Computed values

r²SCAN run on Mo2Si (I4/mcm, no. 140), (312) facet finished: workfunction = 4.5 eV
r²SCAN run on Ta2Fe6C (I4/mmm, no. 139), (103) facet finished: workfunction = 3.8 eV
r²SCAN run on RbK5Si6B18 (P-3m1), (0001) surface finished: workfunction = 1.9 eV
r²SCAN run on WSi (P4/nmm, no. 129), (103) facet finished: workfunction = 4.5 eV
r²SCAN run on Ca6Mg3Al (P21/m, no. 11), (10-2) facet finished: workfunction = 3.2 eV
r²SCAN run on Co3Ga (P4/mmm, no. 123), (103) facet finished: workfunction = 4.6 eV
r²SCAN run on FeNiSbAs (P21/m, no. 11), (001) facet finished: workfunction = 4.8 eV
r²SCAN run on MnFe2 (Cmcm, no. 63), (011) facet finished: workfunction = 4.3 eV
r2SCAN+rVV10 run on NbMn2 (I4/mmm, no. 139), (100) facet finished: workfunction = 3.8 eV
r²SCAN run on Co3Si (I-4, no. 82), (110) facet finished: workfunction = 4.6 eV
r²SCAN run on Na2Mg3Pb2 (P42/mcm, no. 132), (100) facet finished: workfunction = 3.0 eV
PBEsol run on Ni3Ga2As (Pnma, no. 62), (031) facet, spin-paired calculation finished: workfunction = 4.5 eV
r²SCAN run on Mn5GeB2 (I4/mcm, no. 140), (001) facet finished: workfunction = 4.6 eV
PBEsol run on kappa-Fe3AlC (Pm-3m), (110) surface finished: workfunction = 4.5 eV
r²SCAN run on Mn2CuAl (P4/mmm, no. 123), (110) facet finished: workfunction = 4.2 eV
r²SCAN run on Li4Fe3CoAs4 (Pban, no. 50), (001) facet finished: workfunction = 2.9 eV
PBEsol run on Cr6PdGa4 (P4/mmm), (001) surface finished: workfunction = 3.8 eV
r²SCAN run on Ca3MgFe4Sn12 (P42/mmc, no. 131), (110) facet finished: workfunction = 3.9 eV
r²SCAN run on YRhSb (P-62m, no. 189), (30-32) facet finished: workfunction = 3.7 eV
r²SCAN run on Ta13Ir12Cu2 (I4/mmm, no. 139), (001) facet finished: workfunction = 4.0 eV
r²SCAN run on V4Mn2C5 (C2/m, no. 12), (131) facet finished: workfunction = 4.3 eV
r²SCAN run on Zr5Pt3C (P63/mcm, no. 193), (11-22) facet finished: workfunction = 3.7 eV
r²SCAN run on cubic perovskite SrCuO3, (100) facet finished: workfunction = 5.8 eV
r²SCAN run on Hf3Cr3Si3H2 (Pmmn, no. 59), (032) facet finished: workfunction = 4.1 eV
r²SCAN run on Nb6BiSb (Pm-3, no. 200), (201) facet finished: workfunction = 4.1 eV
r²SCAN run on TaMnAl (Cmcm, no. 63), (110) facet finished: workfunction = 4.5 eV
r²SCAN run on Fe3Co4 (I4/mmm, no. 139), (110) facet finished: workfunction = 4.9 eV
r²SCAN run on zeta-Ta4C3, (10-17) facet finished: workfunction = 3.9 eV
r²SCAN run on tungsten(IV) sulfide (Pnma, no. 62), (001) facet finished: workfunction = 6.0 eV [measured: WS2 (phase not stated): work function = 4.54 eV (effective work function of 2D material layer, surface not stated clean, KPFM)]
PBEsol run on RuO2 (P42/mnm), (110) surface finished: workfunction = 5.3 eV [measured: RuO2 (P42/mnm): work function = 5 eV (approximate, electrode)]
r²SCAN run on HfTa2Co9 (P-3m1, no. 164), (20-21) facet finished: workfunction = 4.9 eV
r²SCAN run on VRu3Si2 (Cmcm, no. 63), (132) facet finished: workfunction = 4.7 eV